Computed values

Task: estimate the GGA-PBE result for TiMoCo2 (Fm-3m).
Answer: magnetic moment 0.90 μB per atom

Q: What does rev-vdW-DF2 give for VPt3SSe7 (P3m1)?
A: The magnetic moment is 0.11 μB per atom.

Task: estimate the GGA-PBEsol result for CoPt2Ni (Cmmm) (+2% biaxial strain in the (010) plane).
Answer: magnetic moment 0.89 μB per atom

Task: estimate the LAK result for TiCo2Al2 (I4/mmm) ((001) in-plane biaxial strain of +2%).
Answer: magnetic moment 0.69 μB per atom

Q: What does GGA-PBE give for NaLiNi2O4 (C2/m) ((001) in-plane biaxial strain of -2%)?
A: The magnetic moment is 0.25 μB per atom.

Q: What does vdW-DF-cx give for TiFe3O6 (R3)?
A: The magnetic moment is 0.40 μB per atom.

Task: estimate the r²SCAN result for BaNiAlF7 (C2/c).
Answer: magnetic moment 0.20 μB per atom

Task: estimate the revPBE result for MnFe2 (Cmmm) ((001) in-plane biaxial strain of +0.5%).
Answer: magnetic moment 1.78 μB per atom